Formula & Case & Method & Remark & Average F–Ir ICOHP of added F bonded to 1 Ir [eV] & Mean fluorine–iridium bond order (ICOBI) for added fluorine bound to 1 Ir \\
\hline
Ir(111) + 5.2 F/nm² (adsorbed on the bare surface) & 0.76 nm² supercell & r2SCAN+rVV10 & from a provisional projection & -4.08 & 0.47 \\